First-principles data

We ran PBEsol at r²SCAN's lattice on the oxygen–oxygen complex (OC–OC) in diamond (C) (q = +1, point group Cs) and found that its average distance of 2 C neighbors from the defect's O having the shorter nearest-C distance, 96-site supercell with one k-point is 1.415 Å and its ⟨d(O–C)⟩ over 3 neighbours for the defect's O with the longer nearest C separation (96-site supercell, one k-point) is 1.522 Å.